Calculated properties

crystal & symmetry & system & functional & remark & formation enthalpy [eV] \\
\hline
Sn3GeO5 & P21 & neutral O vacancy (site 2 of 5), 36-atom cell, from the pure elements & optB86b-vdW & doubtful: it includes the strain energy of another functional's geometry & 3.28 \\
TaCr3S8 & R-3m & neutral Cr interstitial, 24-atom cell, from the pure elements & r2SCAN & - & -2.97 \\
SrMg$_{2}$AuGa & I4mm, #107 & neutral gold on the gallium site, 25-atom cell, from the pure elements & HSE06 & doubtful: it includes the strain energy of another functional's geometry & -0.78 \\
Sr$_{3}$ScTi$_{2}$O$_{9}$ & P$\bar{3}$m1, #164 & neutral missing strontium atom (site 2 of 2), 30-atom cell, from the pure elements & HSE06 & doubtful: it includes the strain energy of another functional's geometry & 10.62 \\
Pd$_{9}$Ag$_{2}$Sn & P4/mmm, #123 & neutral missing palladium atom (site 3 of 4), 24-atom cell, from the pure elements & r2SCAN-L & doubtful: it includes the strain energy of another functional's geometry & 1.08 \\
BaCuSi & P213 & neutral Cu-on-Si antisite, 24-atom cell, from the pure elements & r2SCAN+SOC & doubtful: it includes the strain energy of another functional's geometry & 0.86 \\
Al$_{6}$NP$_{4}$As & Pm, #6 & neutral missing phosphorus atom (site 1 of 4), 24-atom cell, from the pure elements & HSE06 & doubtful: it includes the strain energy of another functional's geometry & 3.53 \\
Pt$_{8}$Te & I4/mmm, #139 & neutral missing platinum atom (next to 10 Pt and 2 Te), 27-atom cell, Pt-rich & r2SCAN+SOC & doubtful: it includes the strain energy of another functional's geometry & -0.07 \\
ordered Ta$_{0.5}$Nb$_{0.5}$P & C2, #5 & neutral missing tantalum atom (site 2 of 2), 36-atom cell, from the pure elements & BLYP & doubtful: it includes the strain energy of another functional's geometry & 3.23 \\
TaPt$_{3}$Se$_{8}$ & P$\bar{3}$m1, #164 & neutral missing selenium atom (site 2 of 4), 36-atom cell, from the pure elements & HSE06+D3(BJ) & doubtful: it includes the strain energy of another functional's geometry & 2.45 \\
ZrCd$_{3}$ & Pm$\bar{3}$m, #221 & neutral carbon interstitial, 32-atom cell, Cd-rich & PBEsol & - & 0.49 \\
ScIn6GaN8 & C2/m & neutral N interstitial, 32-atom cell, from the pure elements & r2SCAN+D3(BJ)-ATM & doubtful: it includes the strain energy of another functional's geometry & 2.33 \\